Calculated properties

* splitting of the Ge–Ge bond of the SiGe model cluster GeH(SiH<sub>3</sub>)<sub>2</sub>-GeH<sub>3</sub> in water with HF<sub>2</sub>⁻ as the etching species, direct mechanism with no adduct intermediate, 3 additional explicit waters, etchant concentration 1 mol/L: ωB97M-V/C-PCM//B3LYP-D4 (remark: this method missed its lab check; ωB97M-V's barriers for Ge and SiGe are far above those from measured etch rates) maximum Gibbs energy rise from the reactants or any minimum to a later transition state at 25 °C 163.5 kJ/mol, log10 of the per-bond transition state theory rate in s⁻¹ at 25 °C in 1 M etchant -15.9